Task: estimate the collision-limit rate theory on ωB97M-V//ωB97X-D3(BJ) result for the protonolysis reaction InF3 + CH3CH(CH3)OH → In(CH3CH(CH3)O)F2 + HF in the gas phase (remark: this method missed its lab check on rates; no saddle was found, and the real rate may be far lower; the pair may be trapped as a complex).
Answer: log10 of an upper limit on the reaction probability per collision at 100 °C in the high-pressure limit -3.1, log10 of an upper limit on the reaction probability per collision at 200 °C in the high-pressure limit -2.8, log10 of an upper limit on the reaction probability per collision at 300 °C in the high-pressure limit -2.6 and log10 of an upper limit on the reaction probability per collision at 400 °C in the high-pressure limit -2.5

Task: estimate the collision-limit rate theory on ωB97M-V//ωB97X-D3(BJ) result for the protonolysis reaction Ta(CH3O)2F3(g) + CH3OH(g) → Ta(CH3O)3F2(g) + HF(g) (remark: this method missed its lab check on rates; no saddle was found, and the real rate may be far lower).
Answer: log10 of an upper limit on the reaction probability per collision at 100 °C in the high-pressure limit -5.0, log10 of an upper limit on the reaction probability per collision at 200 °C in the high-pressure limit -4.2, log10 of an upper limit on the reaction probability per collision at 300 °C in the high-pressure limit -3.7 and log10 of an upper limit on the reaction probability per collision at 400 °C in the high-pressure limit -3.4

Task: estimate the collision-limit rate theory on ωB97M-V//ωB97X-D3(BJ) result for the protonolysis reaction Al(CH3O)F2(g) + CH3OH(g) → Al(CH3O)2F(g) + HF(g) (remark: this method missed its lab check on rates; no saddle was found, and the real rate may be far lower; the pair may be trapped as a complex).
Answer: log10 of an upper limit on the reaction probability per collision at 100 °C in the high-pressure limit -7.1, log10 of an upper limit on the reaction probability per collision at 200 °C in the high-pressure limit -5.9, log10 of an upper limit on the reaction probability per collision at 300 °C in the high-pressure limit -5.0 and log10 of an upper limit on the reaction probability per collision at 400 °C in the high-pressure limit -4.5

Q: What does collision-limit rate theory on ωB97M-V//ωB97X-D3(BJ) give for the gas-phase ligand exchange CuI + Al(N(CH3)2)3 → Cu(N(CH3)2) + Al(N(CH3)2)2I (remark: not checked against measurements; no saddle was found, and the real rate may be far lower; the pair may be trapped as a complex)?
A: The log10 of an upper limit on the reaction probability per collision at 100 °C in the high-pressure limit is -15.8, the log10 of an upper limit on the reaction probability per collision at 200 °C in the high-pressure limit is -12.1, the log10 of an upper limit on the reaction probability per collision at 300 °C in the high-pressure limit is -9.6 and the log10 of an upper limit on the reaction probability per collision at 400 °C in the high-pressure limit is -7.9.

Task: estimate the collision-limit rate theory on ωB97M-V//ωB97X-D3(BJ) result for the protonolysis reaction Ga(OH)F2(g) + H2O(g) → Ga(OH)2F(g) + HF(g) (remark: this method missed its lab check on rates; no saddle was found, and the real rate may be far lower).
Answer: log10 of an upper limit on the reaction probability per collision at 100 °C in the high-pressure limit -3.6, log10 of an upper limit on the reaction probability per collision at 200 °C in the high-pressure limit -3.0, log10 of an upper limit on the reaction probability per collision at 300 °C in the high-pressure limit -2.5 and log10 of an upper limit on the reaction probability per collision at 400 °C in the high-pressure limit -2.3